## Zn2MnTe3 (Cc), (010) surface, ending in ZnMnTe2 over Zn2Te2
r²SCAN+rVV10 results
moment within spheres of topmost atoms (Mn): 4.40 μB

## Co2Mn3O8 (1 0 0) (Pmn21, #31), outermost layer O, subsurface O (out of MnO), Mn (out of MnO) and Co2MnO4
r²SCAN+U results
calculated gap at face: 0.77 eV

## ZnTe (P63mc, #186), vacancy on the Zn sublattice, 2b position, fractional coordinates 1/3, 2/3, 0.12
r²SCAN+rVV10 with HSE06 band edges results
remark: further charges may be stable
transition level above valence band (-1/-2): 0.76 eV
transition level below conduction band (-1/-2): 1.56 eV

## oldhamite (CaS), Mg incorporated on the Ca sublattice, in the growth regime where the defect forms most readily
r²SCAN with HSE06 band edges results
formation energy with Fermi level in mid gap: 0.34 eV

## cubic BAs (F-43m), Be on B's site next to a vacancy of As
HSE06 results
remark: Be_B–v_As(-1) can rearrange into a lower defect; Be_B–v_As can rearrange into a lower defect; shallow levels aren't counted
lowest stable charge: -1 e

## SrSn4Te5 (1 0 5) (Immm, #71), outermost layer SrSn4Te5, subsurface SrSn4Te5, from the bulk band edges
r²SCAN+rVV10 results
electron affinity: 3.5 eV

## Ag2BeSiS4 (I-4), Li on Be's site, in the growth that favours it most
r²SCAN with HSE06 band edges results
formation energy with Fermi level at valence band top (charge 0): 1.18 eV
formation energy with Fermi level at valence band top (charge -1): 1.39 eV

## B-Ta2O5 (C2/c, #15), Cl interstitial defect
r²SCAN with HSE06 band edges results
remark: further charges may be stable
transition level above valence band (+1/-1): 2.72 eV
transition level below conduction band (+1/-1): 1.97 eV

## Nb5Te4 (I4/m), neutral Nb vacancy, site 8h at 0.31 0.38 0, Nb-rich
r2SCAN results
unrelaxed formation energy: 0.27 eV
change of net moment: 0.0 μB

## Ga4SnSb2Te (I-42m), neutral Sb vacancy, Sb-rich
r²SCAN+rVV10 results
remark: ends as Ga on Sb's site beside a vacancy of Ga
unrelaxed formation energy: 3.79 eV

## Mn0.15Mo0.85Te2 (P63/mmc, #194), random mixed crystal
r²SCAN+rVV10 results
volume: 26 Å³ per atom

## InGaZnO4 (P2/m, #10), F-Al pair (F_O–Al_Zn), ordered arrangement of the alloy atoms
PBE0 results
binding energy (positive if they attract) (Al_Zn(+1) + F_O(+1) → Al_Zn–F_O(+2)): -0.42 eV